{"compound": "BaPb2Te3", "space_group": "P-3m1", "system": "+1% biaxial strain in the (0001) plane, other dimensions held", "method": "AM05", "average electron effective mass [m₀]": 0.18}
{"compound": "double perovskite Ba2LiO6I", "method": "HSE06", "average electron effective mass [m₀]": 0.58}
{"compound": "Na2LiPSe4", "space_group": "I-4", "method": "r2SCAN", "average electron effective mass [m₀]": 0.73}
{"compound": "Pb2Cd2S2SeTe", "space_group": "Amm2, No. 38", "system": "on the lattice of Cd2Hg2S2SeTe", "method": "r2SCAN", "average electron effective mass [m₀]": 0.31}
{"compound": "ZrPtS4", "space_group": "P2/m", "system": "+1% uniaxial strain along [001]", "method": "rVV10", "average electron effective mass [m₀]": 0.43}
{"compound": "2H-BaNiO3", "space_group": "P63/mmc", "system": "+1% biaxial strain in the (11-20) plane", "method": "r2SCAN", "remark": "doubtful", "average electron effective mass [m₀]": 1.49}
{"compound": "Ti2SiGeO8", "space_group": "Pmma", "method": "r2SCAN", "average electron effective mass [m₀]": 0.84}
{"compound": "CuAg2PO4", "space_group": "P1, No. 1", "system": "+0.8% uniaxial strain along [001]", "method": "r2SCAN", "average electron effective mass [m₀]": 0.93}
{"compound": "Hg2Zn5S7", "space_group": "I-4m2", "system": "-1% biaxial strain in the (001) plane", "method": "HSE06", "average electron effective mass [m₀]": 0.21}
{"compound": "Cd3Pb4S3Se4", "space_group": "R3m", "method": "PBEsol", "average electron effective mass [m₀]": 0.20}
{"compound": "Pb3BaS4", "space_group": "P4/mmm, No. 123", "method": "MS0", "average electron effective mass [m₀]": 0.19}
{"compound": "SnRhZrLi", "space_group": "F-43m, No. 216", "method": "HSE06", "average electron effective mass [m₀]": 2.23}
{"compound": "ordered AlSe0.5S0.5", "space_group": "Cm, No. 8", "method": "SCAN", "average electron effective mass [m₀]": 0.48}
{"compound": "post-perovskite MgGeO3", "system": "-1% biaxial strain in the (001) plane", "method": "optB88-vdW", "average electron effective mass [m₀]": 0.30}
{"compound": "C2N2O6S2", "space_group": "C2/c", "system": "at 1.5 GPa", "method": "HSE06+D3(BJ)", "remark": "doubtful", "average electron effective mass [m₀]": 3.80}
{"compound": "PtSnHfS6", "space_group": "P-31m, No. 162", "method": "r2SCAN+rVV10", "remark": "doubtful", "average electron effective mass [m₀]": 0.90}
{"compound": "BaSnV2O8", "space_group": "P-3m1", "method": "r2SCAN", "remark": "doubtful", "average electron effective mass [m₀]": 3.14}
{"compound": "VYO4", "space_group": "I41/amd, No. 141", "method": "r2SCAN", "average electron effective mass [m₀]": 1.19}
{"compound": "SrSiF", "space_group": "R-3m", "method": "r2SCAN", "average electron effective mass [m₀]": 0.29}
{"compound": "Sn2YNaO6", "space_group": "P4/mmm, No. 123", "method": "r2SCAN+rVV10", "average electron effective mass [m₀]": 0.26}
{"compound": "CuAg3Hg2Si2S8", "space_group": "P1", "system": "at 0.5 GPa", "method": "r2SCAN", "average electron effective mass [m₀]": 0.20}
{"compound": "C18H14N2S4", "space_group": "P21/c, No. 14", "system": "-0.5% biaxial strain in the (100) plane", "method": "rVV10", "remark": "doubtful", "average electron effective mass [m₀]": 2.58}
{"compound": "MgCaSrPAs", "space_group": "Cmc21, No. 36", "system": "+1.2% biaxial strain in the (100) plane", "method": "mBEEF", "average electron effective mass [m₀]": 0.40}
{"compound": "C5FeO5", "space_group": "C2/c, No. 15", "system": "at 1 GPa", "method": "HSE06+D3", "average electron effective mass [m₀]": 3.64}
{"compound": "CdMg2I6", "space_group": "C2/m, No. 12", "system": "at 2 GPa", "method": "r2SCAN+D3(BJ)", "average electron effective mass [m₀]": 0.62}
{"compound": "Ca4H6BrCl", "space_group": "C2/m, No. 12", "system": "-1.5% uniaxial strain along [010]", "method": "MS0", "average electron effective mass [m₀]": 0.68}
{"compound": "COTe", "space_group": "R3m, No. 160", "method": "optB88-vdW", "average electron effective mass [m₀]": 1.01}
{"compound": "Yb2O2S", "space_group": "P-3m1, No. 164", "method": "r2SCAN+rVV10", "remark": "doubtful", "average electron effective mass [m₀]": 0.65}
{"compound": "MoW2Se6", "space_group": "P-6m2, No. 187", "system": "at 0.5 GPa", "method": "optB88-vdW", "remark": "doubtful", "average electron effective mass [m₀]": 0.83}
{"compound": "WSr3O6", "space_group": "Fm-3m, No. 225", "method": "mBJ", "average electron effective mass [m₀]": 1.05}
{"compound": "Li3LuAs2", "space_group": "P-3m1", "method": "HSE06", "average electron effective mass [m₀]": 0.32}
{"compound": "orthorhombic-I ZrO2", "system": "+4.5% shear strain between [010] and [001]", "method": "r2SCAN", "average electron effective mass [m₀]": 1.41}